Calculated properties

When MnTi₄S₈ (C2/m) is calculated with r2SCAN + spin-orbit coupling, the Mn orbital magnetic moment (spin quantization axis along b) is 0.009 μ_B and the Mn orbital magnetic moment (spin quantization axis along [0.47 0 1]) is 0.009 μ_B.
When a Ba-on-Ca antisite (Ba_Ca) in Ba₂CaTeO₆ (Fm3̄m) is calculated with r2SCAN with HSE06 band edges (remark: further charges may be stable), the PL FWHM (300 K, electron capture, initial charge +1) is 0.77 eV.
When SrFeZnP (P4/nmm) is calculated with r²SCAN, the antiferromagnetic-to-paramagnetic transition temperature is 279 K.
When TbRhO₃ (Pnma) is calculated with r²SCAN, the m_pol (holes) is 2.9 m0.
When TlCuBr₅ (C2/c) is calculated with r2SCAN+rVV10 shifted to the HSE06 gap, the α_dir(589 nm) is 29 per μm.
We ran r²SCAN on Sc₂MgCu₂Au₂Al (P4̄m2) and found that its V_zz at the Au nucleus is 5.72 ×10²¹ V/m², its EFG asymmetry parameter η at the Au site is 0.43, its Au NQCC (absolute value) is 75.7 MHz and its highest pure quadrupole resonance frequency of gold is 39.0 MHz.
We ran DD-RSH-CAM on a W atom occupying a Ta lattice site (W_Ta) in barium metatantalate (P3̄1m) and found that its (2-/3-) charge transition level below the CBM is 0.60 eV.
We ran r²SCAN on ScIr4B4 (P42/nmc) and found that its V_zz at the Ir nucleus is -9.69 ×10²¹ V/m² and its EFG asymmetry parameter η at the Ir site is 0.97.
When SrCaAl (Pnma) is calculated with r²SCAN, the avg. spin mag. moment per Al (own + induced) is 0.34 μ_B.
When CeCo4B4-type YRh₄B₄ is calculated with r²SCAN, the real part of the relative permittivity at 633 nm is 0.12.
We ran r2SCAN+rVV10 on Ba₄RhPd (C2/c) and found that its plasma frequency is 1.82 eV, its rms band velocity at the Fermi level is 3.29 ×10⁵ m/s, its bulk resistivity × electron mean free path is 51.9 ×10⁻¹⁶ Ω m², its ħω_p,min is 1.68 eV, its plasma frequency along the direction where it is highest is 1.99 eV and its ρλ product along the best axis is 44.0 ×10⁻¹⁶ Ω m².
We ran HSE on a Ni atom occupying a vanadium lattice site (Ni_V) in calcium pyrovanadate (C2/m) and found that its (3+/2+) charge transition level above the VBM is 0.19 eV and its (3+/2+) charge transition level below the CBM is 4.59 eV.
We ran r²SCAN on CsKHgF₆ (P3m1) and found that its V_zz at the Hg nucleus is 5.16 ×10²¹ V/m², its EFG asymmetry parameter η at the Hg site is 0.02, its Hg NQCC (absolute value) is 48.3 MHz and its highest pure quadrupole resonance frequency of mercury is 24.2 MHz.
When Y2IrPd (P4/mmm) is calculated with r²SCAN, the V_zz at the Ir nucleus is -4.00 ×10²¹ V/m², the EFG asymmetry parameter η at the Ir site is 0.00, the Ir NQCC (absolute value) is 78.9 MHz and the highest pure quadrupole resonance frequency of iridium is 39.4 MHz.
We ran r2SCAN+rVV10 with HSE06 band edges on W on Ta's site in Ta6O13(TeO3)2 (P63/m) and found that its ZPL position for hole capture by a center of charge 0 is 3.27 eV, its Franck–Condon shift for hole capture at charge 0 is 0.69 eV, its avg. phonon energy (h⁺ capture at q = 0) is 92 meV, its classical nonradiative hole-trapping barrier (defect charge 0 before capture) is 2.42 eV, its PL band maximum ħω_max for radiative capture of a VBM hole in charge state 0 is 2.58 eV and its emission FWHM at 300 K for hole capture in charge state 0 is 0.61 eV.
When a vanadium atom occupying a W lattice site in 2H-tungsten ditelluride is calculated with HSE, the acceptor ionization energy (0/-) is 0.40 eV and the (0/-) charge transition level below the CBM is 0.84 eV.